wurtzite beryllium oxide (P63mc, hexagonal), N substituting for O by G0W0 from r2SCAN + r2SCAN relaxation energies (remark: the host's gap may be too narrow; not converged with the cell's size; not checked against measurements) → transition level above valence band (0/-1) 3.49 eV
quartz-type germanium dioxide, Ru in an interstitial position by G0W0 from r2SCAN + r2SCAN relaxation energies (remark: a lower state may be missing; less sure for a partly filled d or f shell; the host's gap may be too narrow; not converged with the cell's size; not checked against measurements) → transition level above valence band (+1/0) 4.42 eV
HfO2 (Pca21), Ru on Hf's site by DD-RSH-CAM (remark: less sure for a partly filled d or f shell) → transition level above valence band (-2/-4) 5.69 eV, transition level below conduction band (-2/-4) 1.42 eV
β-silicon nitride, Rh substituting for Si, spin-polarized, total moment 3 μB at charge state -2 and 2 μB at charge state -3, not the lowest-energy structure but a metastable one at charge state -3 by DFT (r2SCAN) (remark: one charge is never the lowest (negative U); this method missed its lab check) → transition level above valence band (-2/-3) 4.20 eV, transition level below conduction band (-2/-3) 0.79 eV
3C-SiC (F-43m), Ni on Si's site, net spin 2 μB at charge 0 and 3 μB at charge -1 by DFT (r2SCAN) (remark: this method missed its lab check) → transition level above valence band (0/-1) 0.85 eV, transition level below conduction band (0/-1) 0.87 eV
alpha-quartz SiO2 (P3221), interstitial Ag, net spin 1 μB at charge 0 and 0 μB at charge -1, in a metastable form at charge -1 by DD-r2SCAN (remark: one charge is never the lowest (negative U)) → transition level above valence band (0/-1) 7.81 eV, transition level below conduction band (0/-1) 2.77 eV
paratellurite (tellurium dioxide), W substituting for Te by r2SCAN with HSE06 band edges (remark: spin-orbit coupling matters here, and is left out; less sure for a partly filled d or f shell; the host's gap may be too narrow) → transition level above valence band (+2/0) 2.04 eV, transition level below conduction band (+2/0) 2.13 eV
Al adatom on freestanding monolayer 1T-HfSe2 by rev-vdW-DF2 (remark: a shallow level, mostly set by the cell's size; depends on the cell's size; such values missed their lab check) → transition level above valence band (+1/0) 0.37 eV, transition level below conduction band (+1/0) 0.20 eV, transition level relative to the vacuum level (+1/0) -5.32 eV
monolayer 1T-SnS2 (free-standing) containing OH_S by dielectric-dependent range-separated hybrid r2SCAN (remark: a shallow level, mostly set by the cell's size; depends on the cell's size; such values missed their lab check) → transition level above valence band (+1/0) 2.68 eV, transition level below conduction band (+1/0) 0.90 eV, transition level relative to the vacuum level (+1/0) -5.34 eV
an adatom of Al on free-standing monolayer 1T-ZrSe2 by hybrid DFT (HSE06) (remark: such values missed their lab check) → transition level above valence band (+2/+1) 0.30 eV, transition level below conduction band (+2/+1) 0.91 eV, transition level relative to the vacuum level (+2/+1) -5.88 eV
Ti_W–H_ad complex in free-standing monolayer 2H-WS2 by dielectric-dependent range-separated hybrid r2SCAN (remark: the same atoms are lower as another defect; such values missed their lab check) → transition level above valence band (0/-1) 1.18 eV, transition level below conduction band (0/-1) 1.75 eV, transition level relative to the vacuum level (0/-1) -5.25 eV
Sn-substitutional Zn in freestanding ML 1T-SnSe2 by r2SCAN+rVV10 (remark: such values missed their lab check) → transition level above valence band (0/-2) 1.20 eV, transition level below conduction band (0/-2) -0.10 eV, transition level relative to the vacuum level (0/-2) -5.14 eV
IGZO (P2/m, monoclinic), Zn-on-Ga antisite, no cation disorder, lowest-energy defect geometry at each charge by hybrid DFT (HSE06) (remark: not checked against measurements) → transition level above valence band (+1/0) 0.08 eV, pressure coefficient of the transition level's height above the valence band (+1/0) -21 meV/GPa, pressure coefficient of the transition level's depth below the conduction band (+1/0) 44 meV/GPa
molybdenite (molybdenum disulfide) (P63/mmc, hexagonal), Zn in an interstitial position by G0W0 from r2SCAN + r2SCAN+rVV10 relaxation energies (remark: a lower state may be missing; not converged with the cell's size; not checked against measurements) → transition level above valence band (+2/+1) 0.44 eV, transition level above valence band (+1/0) 0.79 eV
ferroelectric orthorhombic zirconia, Au in an interstitial position by DD-RSH-CAM (remark: a lower state may be missing; spin-orbit coupling matters here, and is left out; the carriers may be the host's own; less sure for a partly filled d or f shell; a charge may not be stable; this method missed its lab check) → transition level above valence band (+4/+3) 1.12 eV, transition level below conduction band (+4/+3) 5.34 eV, transition level above valence band (+3/+2) 2.39 eV, transition level below conduction band (+3/+2) 4.08 eV, transition level above valence band (+2/+1) 2.52 eV, transition level below conduction band (+2/+1) 3.95 eV
wurtzite zinc oxide (P63mc, hexagonal), Al substituting for Zn paired with a Zn vacancy, ground-state configuration in each charge state by HSEsol (remark: its two charges lie on unlike sites or axes; not checked against measurements) → transition level above valence band (+1/0) 0.32 eV, pressure coefficient of the transition level's height above the valence band (+1/0) -15 meV/GPa, pressure coefficient of the transition level's depth below the conduction band (+1/0) 29 meV/GPa
beta-gallium oxide, Mg substituting for Ga paired with an O vacancy, ground-state configuration in each charge state by hybrid DFT (HSE06) (remark: its two charges lie on unlike sites or axes; not checked against measurements) → transition level above valence band (+1/-1) 3.03 eV, pressure coefficient of the transition level's height above the valence band (+1/-1) -23 meV/GPa, pressure coefficient of the transition level's depth below the conduction band (+1/-1) 69 meV/GPa
Ga_i in amorphous Si2N2O, averaged over cells with only the lowest-energy site of each counted by DD-PBE0 on r2SCAN geometries (remark: not checked against measurements; a learned potential made the glass; the guest binds to a flaw of the glass in some cells; an electronic state is unsure) → transition level above valence band (+1/0) 3.59 eV
HZO (Cmmm, orthorhombic), B substituting for Hf by r2SCAN with HSE06 band edges (remark: the host's gap may be too narrow; the carriers probably lie mostly on the host's atoms; this method missed its lab check) → transition level above valence band (+3/+2) 0.86 eV, transition level below conduction band (+3/+2) 4.44 eV
dysprosium oxide (Ia-3, cubic), C substituting for O by r2SCAN with HSE06 band edges (remark: a charge may not be stable; the host's gap may be too narrow; 4f levels left out) → transition level above valence band (+3/+2) 2.44 eV, transition level below conduction band (+3/+2) 3.02 eV
zinc-blende GaAs (F-43m), W on Ga's site by DD-RSH-CAM (remark: spin-orbit coupling matters here, and is left out; less sure for a partly filled d or f shell) → transition level above valence band (+1/0) 0.90 eV, transition level below conduction band (+1/0) 0.67 eV, transition level above valence band (0/-1) 1.40 eV, transition level below conduction band (0/-1) 0.18 eV
2H-MoSe2 (P63/mmc), Br on Se's site by DD-RSH-CAM (remark: this method missed its lab check) → transition level above valence band (+1/0) 0.89 eV, transition level below conduction band (+1/0) 0.49 eV
Al7GaN8 (Cm, monoclinic), Co in an interstitial position, ordered alloy by r2SCAN with HSE06 band edges (remark: a lower state may be missing; less sure for a partly filled d or f shell; the host's gap may be too narrow) → transition level above valence band (+2/+1) 1.32 eV, transition level below conduction band (+2/+1) 3.91 eV, transition level above valence band (+1/0) 3.80 eV, transition level below conduction band (+1/0) 1.43 eV, transition level above valence band (0/-1) 4.29 eV, transition level below conduction band (0/-1) 0.94 eV
diamond cubic silicon (Fd-3m, cubic), Y in an interstitial position, net spin moment: 1 μB for charge +2, 2 μB for charge +1 by DD-r2SCAN (remark: the spin is unsure) → transition level above valence band (+2/+1) 0.56 eV, transition level below conduction band (+2/+1) 0.59 eV